DFT results

reaction cyclo[CH2CHCHCHCHCH]* → C6H6* + H* on Rh(111) precovered with 7.9 CO per nm², supercell area of 1.01 nm²; optB88-vdW//rev-vdW-DF2 (remark: the same calculation in rev-vdW-DF2 missed its lab check on clean surfaces' barriers); activation energy from the adsorbed reactant: 0.41 eV; E_a of the reverse step, with the products adsorbed apart as the reference: 0.96 eV; transition-state destabilisation relative to the clean surface, both energies referenced to the gas (positive = less stable): 0.74 eV
α-quartz SiO₂, B in an interstitial position, charge state -1; r2SCAN (remark: such values missed their lab check); ΔE_B(O 1s) w.r.t. perfect bulk (initial-state approx., 1 atom, 0.7 Å from defect center): -1.76 eV; initial-state O 1s core-level binding-energy shift relative to the perfect crystal (single atom 2.8 Å from the defect center, lower value of the 2 inequivalent sites at that distance): -1.68 eV; O 1s BE(defective) − BE(pristine), initial state only, single atom, higher-valued of 2 kinds of site at 2.8 Å from the defect centre: -1.46 eV; initial-state O 1s core-level binding-energy shift relative to the perfect crystal (single atom 3.0 Å from the defect center, lower value of the 2 inequivalent sites at that distance): -1.45 eV; O 1s BE(defective) − BE(pristine), initial state only, single atom, higher-valued of 2 kinds of site at 3.0 Å from the defect centre: -0.98 eV; average initial-state O 1s core-level shift (CLS, binding-energy scale) from pristine bulk for 2 atoms in the shell 3.1 Å from the defect center, lower in value of the shell's 2 environments: -0.91 eV
HfIrSn (P6̄2m, #189), r2SCAN-relaxed structure; r2SCAN + Boltzmann transport with a constant mean free path (remark: not checked against measurements); three-axis average of the transverse orbital MR at a field-mean free path product of 100 T nm: 0.84 %; three-axis average of the transverse orbital MR at a field-mean free path product of 1000 T nm: 38 %; relative resistivity change from orbital motion in a longitudinal magnetic field, averaged over three axes at Bℓ = 100 T nm: 0.32 %; relative resistivity change from orbital motion in a longitudinal magnetic field, averaged over three axes at Bℓ = 1000 T nm: 8.5 %
(110)-oriented silicon with hydrogen surface termination outside the reaction site, band of the antisymmetric deformation of SiH3 bonded to Ge (2 modes per cell) at the reacting site before the step SiH3* → SiH* + H2(g) (at two bonded surface atoms (Ge-SiH3 and Ge-H)), 1.3 nm² surface cell; r2SCAN+rVV10; harmonic vibrational frequency of the band's lowest mode: 936 cm^-1; harmonic vibrational frequency of the band's highest mode: 945 cm^-1
gas-phase reaction VOCl3 + HF → VOFCl2 + HCl; transition-state theory on ωB97M(2)//PBE0-D3(BJ) (remark: not checked against measurements; the barrier from the reactants' complex may be much higher); log10 of the rate per molecule in s⁻¹ at a co-reactant partial pressure of 100 Pa and 200 °C: -2.2; log10 of the rate per molecule in s⁻¹ at a co-reactant partial pressure of 100 Pa and 300 °C: -1.2; log10 of the rate per molecule in s⁻¹ at a co-reactant partial pressure of 100 Pa and 400 °C: -0.6
a free-standing (10-10) film of 12 cation layers cut from α (corundum, R-3c) Al2O3, indexed on a 4.8 × 4.8 × 13.0 Å cell, with 9 H2O taken up on each face per 62 Å² cell; r2SCAN on r2SCAN+rVV10 geometries (remark: not checked against measurements; some molecules are loosely bound and turn easily; sensitive to the arrangement of H); magnitude of the vacuum-level offset between the two faces: 0.01 eV
wurtzite AlN (P6₃mc, #186), Al-site Mn, lowest-energy structure taken separately for each charge; HSE06 (remark: not checked against measurements); relaxation volume for q = -1, E_F at the VBM: 6.3 Å³; Ω_rel for q = -1 with E_F at the conduction-band minimum: -0.7 Å³; strain derivative of the defect formation energy, dE_f/dε, for biaxial tension in the (001) plane, q = -1, E_F at the VBM: -226 meV/%; ∂E_form/∂ε for [100] uniaxial loading with free lateral relaxation, tensile strain positive, charge -1, Fermi energy at the VBM: -80 meV/%
NH(ads) + O(ads) → OH(ads) + N(ads) on Al-terminated Al₃Ta(110); harmonic transition-state theory on optB88-vdW//rev-vdW-DF2 (remark: the same calculation in rev-vdW-DF2 missed its lab check on barriers); base-10 logarithm of the per-site forward rate constant in s⁻¹ at 200 °C and unit coverages: 1.3; base-10 logarithm of the per-site forward rate constant in s⁻¹ at 300 °C and unit coverages: 3.3; base-10 logarithm of the per-site forward rate constant in s⁻¹ at 400 °C and unit coverages: 4.7; log10 of the reverse reaction rate per site in s⁻¹ at unit coverages and 300 °C: 12.0